Computed values

Task: estimate the rev-vdW-DF2 result for the (110) surface of Zr2AsN in P4/mmm (7.6 Å film).
Answer: work function 3.78 eV

Q: What does HSE06 give for the (10-10) surface plane of hexagonal Sc3RhAl3Sn2 in P-62m, #189 (12.0 Å thick film)?
A: The work function is 3.71 eV.

Task: estimate the HSE06 result for the (110) surface of HfPdAgIn in F-43m (4.7 Å film).
Answer: work function 4.09 eV

Task: estimate the r2SCAN+SOC result for the (100) surface of YAu in Cmcm (11.1 Å film).
Answer: work function 3.33 eV

Task: estimate the LDA result for a (010) slab of InAuZrTe3 (~8 Å thick, indexed on the ordered crystal's axes, outermost In replaced by Tl).
Answer: work function 4.02 eV

Task: estimate the r2SCAN result for a (100) film of Ta2WTiC4 (about 9 Å thick, with Zr for the outermost Ti).
Answer: work function 3.33 eV

Task: estimate the r2SCAN+rVV10 result for an arsenic atom occupying a tellurium lattice site (As_Te) (next to 3 Ti) in a sheet of ordered Zr0.25Ti0.75Te2 (1-in-24 replacement) (remark: doubtful).
Answer: work function 5.27 eV

Q: What does r2SCAN give for the (10-10) surface plane of hexagonal TaCrAlC in P6_3mc, #186 (12.9 Å thick film)?
A: The work function is 4.24 eV.

Task: estimate the r2SCAN result for the (110) surface plane of tetragonal Zr2TiCu in P4/mmm, #123 (8.7 Å thick film).
Answer: work function 3.94 eV

Task: estimate the HSE06 result for the (0001) surface plane of hexagonal Zn4Al3 in P6_3/m, #176 (4.6 Å thick film).
Answer: work function 4.18 eV

Q: What does HISS+SOC give for the (110) surface of V3Ir in Fm-3m (10.5 Å film)?
A: The work function is 4.93 eV.

Task: estimate the r2SCAN result for the (001) surface plane of tetragonal Nb2Sn in I4/mmm, #139 (4.5 Å thick film).
Answer: work function 3.39 eV

Q: What does r2SCAN+SOC give for the (010) surface plane of monoclinic Sc6GeS5 in C2/m, #12 (16.5 Å thick film)?
A: The work function is 2.87 eV.

Q: What does PBEsol give for the (010) surface plane of monoclinic Sc6As5Se in C2/m, #12 (11.5 Å thick film)?
A: The work function is 4.09 eV.

Task: estimate the HSE03+SOC result for the (110) surface plane of cubic MgLaAgIn in F-43m, #216 (5.1 Å thick film).
Answer: work function 3.28 eV

Q: What does PBEsol give for the (100) surface plane of tetragonal LaCoPO in P4/nmm, #129 (7.8 Å thick film)?
A: The work function is 3.64 eV.

Task: estimate the LDA result for the (010) surface plane of monoclinic RbO2 in C2/c, #15 (4.5 Å thick film).
Answer: work function 3.53 eV

Task: estimate the r2SCAN+SOC result for the (10-11) surface plane of trigonal Ru2Rh in P-3m1, #164 (9.2 Å thick film).
Answer: work function 4.84 eV

Task: estimate the TASK result for the (100) surface plane of tetragonal Ni3Si in I4/mmm, #139 (5.2 Å thick film).
Answer: work function 4.47 eV

Task: estimate the PBEsol result for the (001) surface of CeSI in Pbca (3.7 Å film).
Answer: work function 4.19 eV

Q: What does r2SCAN give for the (101) surface plane of tetragonal Y3Ge2 in P4/mbm, #127 (7.3 Å thick film)?
A: The work function is 3.14 eV.

Task: estimate the PBEsol result for the (110) surface of Y2RuNi in Fm-3m (7.1 Å film).
Answer: work function 3.68 eV

Task: estimate the WC result for the (001) surface plane of tetragonal HfIn2 in I4_1/amd, #141 (13.4 Å thick film).
Answer: work function 3.76 eV

Q: What does HSE06 give for the (101) surface plane of tetragonal VWSn in I4/mmm, #139 (6.2 Å thick film)?
A: The work function is 3.86 eV.

Task: estimate the r2SCAN result for the (110) surface plane of tetragonal ScCrO4 in I4_1/amd, #141 (7.2 Å thick film).
Answer: work function 5.47 eV

Q: What does HSE06 give for the (110) surface plane of cubic La2CrGa6 in Fm-3m, #225 (9.4 Å thick film) (remark: not the ground state)?
A: The work function is 3.97 eV.

Q: What does PBEsol give for the (0001) surface plane of hexagonal Rh3Pt in P6_3/mmc, #194 (4.4 Å thick film)?
A: The work function is 5.40 eV.

Q: What does HSE06 give for the (100) surface of MoPd2 in Cmcm (8.2 Å film)?
A: The work function is 4.97 eV.

Q: What does PBEsol give for the (001) surface plane of monoclinic Sc3Zn4Al2 in C2/m, #12 (21.8 Å thick film)?
A: The work function is 3.88 eV.

Q: What does r2SCAN give for the (100) surface plane of monoclinic Zr3Ga3Al in C2/m, #12 (9.7 Å thick film)?
A: The work function is 3.75 eV.

Task: estimate the r2SCAN result for the (110) surface plane of tetragonal LaYAuZn in P4mm, #99 (7.7 Å thick film).
Answer: work function 3.23 eV

Q: What does N12 give for the (100) surface plane of monoclinic CuAl11 in C2/m, #12 (14.5 Å thick film)?
A: The work function is 3.87 eV.